Within ωB97M-V/SMD//B3LYP-D4, the third intermediate in the aqueous cleavage of the Si-O bond of SiF3-OSn(OH)3 (a cluster model of a silicate of Sn) by HF with H3O⁺ (3 further explicit waters, etchant at 1 mol/L, its parts already together, associative path; at this point: adduct) is found to have a WBI(Si–O_leaving) of 0.44, a central Si atomic charge (IAO) of 2.00 e and a leaving-oxygen IAO charge of -0.83 e.
AlH(CH₃)I* → AlH(CH₃)* + I*, Al/Cu-terminated θ-CuAl₂(101) was studied in optB88-vdW//rev-vdW-DF2 (remark: the same calculation in rev-vdW-DF2 missed its lab check; the saddle has no imaginary mode on a rigid slab), where its activation barrier relative to the adsorbed reactant equals 0.04 eV and its saddle-point energy with respect to the gaseous reactant equals -1.59 eV.
Within harmonic transition-state theory on RPBE//rev-vdW-DF2, the reaction Si(CH3)3* → Si(CH3)2* + CH3* on Al/Cu-terminated η2-CuAl(001) (axes b < c < a) is found to have a log10 of the forward rate coefficient in s⁻¹ at 200 °C of 2.3, a log10 of the forward rate coefficient in s⁻¹ at 300 °C of 4.1, a log10 of the forward rate coefficient in s⁻¹ at 400 °C of 5.4 and a log10 of the backward rate constant in site⁻¹ s⁻¹ at 300 °C and unit coverages of 3.1.
Within r²SCAN+rVV10, polar orthorhombic (Pca21) ZrO₂ ((011) thin film, -1% biaxial misfit strain, collective polarization reversal with the roles of the polar and spacer layers interchanged) (remark: this method missed its lab check; real films switch at far lower fields) is found to have an intrinsic coercive field for forward switching, from the steepest slope of the energy path of 10.3 MV/cm and a backward intrinsic coercive field (maximum-slope estimate from the switching path) of 10.3 MV/cm.